DFT results

According to HSE06, the (010) surface of Cs<sub>2</sub>PdSb<sub>2</sub> (space group Cmcm, No. 63) (7.5 Å thick film) has a mean distance to the nearest neighbour of 3.062 Å, a distance between the film's outermost nuclei of 5.977 Å and a shortest distance between two atoms of 2.688 Å. At the PBEsol level, a (0001) surface slab of Pd<sub>3</sub>Ni (approximately 9 Å thick, with Pt on the outermost Pd sites) shows a mean distance to the nearest neighbour of 2.652 Å, a height between the outermost atoms of 6.628 Å and a distance from a replaced site to the nearest atom of the rest of the film of 2.653 Å. According to r2SCAN, the (010) surface of CuSbS (space group Pnma) (5.9 Å film) has a mean distance to the nearest neighbour of 2.269 Å, a distance between the film's outermost nuclei of 4.225 Å and a shortest distance between two atoms of 2.150 Å. At the r2SCAN level, the (100) surface of CaZn<sub>2</sub>AlSi (space group I-4m2, No. 119) (6.0 Å thick film) shows a mean distance to the nearest neighbour of 2.620 Å, a distance between the film's outermost nuclei of 4.342 Å and a shortest distance between two atoms of 2.413 Å. According to PBEsol, the (100) surface of CaAgAsO4 (space group I-4) (8.4 Å film) has a mean distance to the nearest neighbour of 1.846 Å, a distance between the film's outermost nuclei of 7.577 Å and a shortest distance between two atoms of 1.694 Å. At the r2SCAN level, the (110) surface of Fe<sub>3</sub>Co<sub>3</sub>Ni (space group I4mm, No. 107) (8.7 Å thick film) shows a mean distance to the nearest neighbour of 2.462 Å, a distance between the film's outermost nuclei of 7.074 Å and a shortest distance between two atoms of 2.440 Å. According to r2SCAN, the (11-20) surface of La<sub>6</sub>RhCo (space group R-3, No. 148) (10.1 Å thick film) has a mean distance to the nearest neighbour of 2.673 Å, a distance between the film's outermost nuclei of 8.709 Å and a shortest distance between two atoms of 2.193 Å. At the r2SCAN level, the (001) surface of CoCu<sub>2</sub>Al<sub>8</sub> (space group C2/m, No. 12) (5.0 Å thick film) shows a mean distance to the nearest neighbour of 2.412 Å, a distance between the film's outermost nuclei of 3.534 Å and a shortest distance between two atoms of 2.332 Å.